First-principles data

| crystal | system | theory | remark | non-dissociative adsorption energy (negative if bound) [eV] |
|---|---|---|---|---|
| bare TiN(100) | RuO4 adsorbed on a full inhibitor layer of butanoic acid (bound by nPrCOOH → C4H7O2* + ½ H2; 5.6 per nm²), less one molecule per cell,, 1.78 nm² cell | r2SCAN+rVV10 | not checked against measurements | -5.36 |